* Hg6 Mg4 S3 Se2 Te5 in C2: DFT (r2SCAN) enthalpy of formation -0.62 eV atom⁻¹
* thortveitite-type scandium pyrogermanate: DFT (PBEsol) enthalpy of formation -2.60 eV atom⁻¹
* Pb4 S4 Sn1 Te1 in R3m, (11-20)-oriented surface, film thickness 6.3 Å: WC (remark: doubtful: the cells may differ in a second way, such as a distortion that only some of them made, so their differences needn't come from the stated change) electron affinity 3.93 eV
* Ge3 Ni12 Zn1 in Im-3m: DFT (PBEsol) DOS within ~0.4 eV of E<sub>F</sub> 0.962 states/eV per atom, near-E<sub>F</sub> spin polarization -15.10 %, maximum spin magnetic moment on a single atom 0.144 μB, mixing energy relative to Ni<sub>3</sub>Ge and Ni<sub>3</sub>Zn in the Pm-3m structure 1.950 meV atom⁻¹
* Cl4 Cu1 Sr1 in I4/mcm: vdW-DF2 (remark: doubtful: it includes the strain energy of another functional's geometry) enthalpy of formation -1.73 eV atom⁻¹
* LaRh2NiGa4 in R-3m: hybrid DFT (HSE06) DOS within ~0.4 eV of E<sub>F</sub> 0.365 states/eV per atom
* Mg3 Si2 in P4<sub>3</sub>2<sub>1</sub>2: MS-PBEl DOS within ~0.4 eV of E<sub>F</sub> 0.281 states/eV per atom
* ErMn2Si2 in I4/mmm, (100) surface, 5.7 Å film: PBEsol+DMFT maximum PM-phase persistent d-shell moment 2.796 μB, max. instantaneous d moment 3.108 μB
* Hf3 In1 Zn2 in P4/mmm: vdW-DF2 cell volume per atom 20.6 Å³/atom
* O6 Sn1 Ta2 in C2/m: DFT (r2SCAN) enthalpy of formation -2.66 eV atom⁻¹
* Ta1 W6, thin film exposing the (10-10) face, roughly 10 Å in thickness, a {541} face of the cubic parent, outermost tungsten substituted with niobium: EV93 work function Φ 3.72 eV
* Al2 Ba1 Pt2 in P4/nmm, (100)-oriented surface, film thickness 11.1 Å: DFT (PBEsol) work function Φ 3.41 eV
* Al1 F6 Fr2 Tl1 in Fm-3m, (110)-oriented surface, film thickness 9.6 Å: DFT (PBEsol) electron affinity 2.32 eV
* Bi1 Sb3 Se6 in P2<sub>1</sub>/m, (010)-oriented surface, film thickness 8.0 Å: MACE-MPA-0 (machine-learned potential) surface energy σ 0.15 J/m²
* Ti2TaBi in P4/mmm, (110) surface, 9.8 Å film: HISS calculated energy gap 0.00 eV
* Ba1 Cd4 Pd4 Sr5 in C2: DFT (r2SCAN) cell volume per atom 29.7 Å³/atom
* Zn2Al3 in P-3m1, (10-10) surface, 9.7 Å film: hybrid DFT (HSE06) calculated energy gap 0.00 eV
* Na2 O3 Ti1 in C2/c: DFT (PBEsol) enthalpy of formation -2.51 eV atom⁻¹ [measured: Na2 O3 Ti1 (phase not stated): formation enthalpy -1551.6 kJ/mol (298.15 K)]
* CsKMoOF5 in Imm2: RS-DDH magnetic moment per atom 0.11 μB/atom
* Hf1 Ir1 Mn1 Rh1 in F-43m: DFT-LDA magnetic moment per atom 1.18 μB/atom
* Al7 As3 P2 Sb2 in R3m, neutral P on the Sb site (PSb) (site 2 of 2), supercell size: 56 atoms: DFT (r2SCAN) mean outward relaxation of the nearest neighbours around the defect -0.194 angstrom, maximum atomic displacement in the host lattice 0.272 angstrom
* Rh3 Sc1 Si7 in R-3c: rev-vdW-DF2 DOS within ~0.4 eV of E<sub>F</sub> 0.224 states/eV per atom
* Ga1 Pt2 Ti1 in P6<sub>3</sub>/mmc, (10-10)-oriented surface, film thickness 10.9 Å: TASK work function Φ 3.87 eV
* B1 Ga3 P4 in Amm2: DFT (PBEsol) v<sub>L</sub> (polycrystal) 6.190 km s⁻¹, aggregate shear-wave velocity V<sub>S</sub> 3.376 km s⁻¹, Debye temperature from elastic wave velocities 421.8 K, m<sub>h</sub>* (harmonic average over directions) 0.299 mₑ
* HfZr2NbZn8 in Cm, neutral Hf-on-Zn antisite (site 3 of 4), 36-atom cell: DFT (r2SCAN) DOS within ~0.4 eV of E<sub>F</sub> 0.810 states/eV per atom
* BaInCrF6 in P3m1, Cd substituting for In, 1 in 6: HSE06+SOC calculated E<sub>LUMO</sub> − E<sub>HOMO</sub> 1.742 eV, net spin magnetisation per cell 19 μB, maximum spin magnetic moment on a single atom 2.862 μB, largest orbital moment magnitude on any atom 0.043 μB
* YNbSn in P4/nmm, (100) surface, 4.2 Å film: PBEsol+DMFT maximum PM-phase persistent d-shell moment 0.342 μB, max. instantaneous d moment 1.811 μB, effective mass enhancement 1.133
* 2H-TaSe2 in P63/mmc, Sb substituting for Se, 25% Sb: MS0 DOS within ~0.4 eV of E<sub>F</sub> 0.584 states/eV per atom
* germanium dioxide in Ima2, Sn at the Ge position (SnGe), 12.5% Sn doping: DFT (PBEsol) calculated widest DOS gap near the Fermi level E<sub>F</sub> 3.255 eV, calculated E<sub>LUMO</sub> − E<sub>HOMO</sub> 3.255 eV [measured: undoped GeO2 (rutile, P42/mnm): band gap 4.68 eV]
* C2 Nb3 in R-3c, neutral interstitial H (H<sub>i</sub>), 40-atom cell, C-rich growth conditions: DFT (PBEsol) E<sub>f</sub> -0.45 eV
* Ag1 Al2 Au3 in Amm2: DFT (PBEsol) DOS within ~0.4 eV of E<sub>F</sub> 0.233 states/eV per atom
* NbW2AlN4 in Pm, neutral N vacancy (site 1 of 4), 32-atom cell, from the pure elements: rev-vdW-DF2 (remark: doubtful: it includes the strain energy of another functional's geometry) E<sub>f</sub> 2.14 eV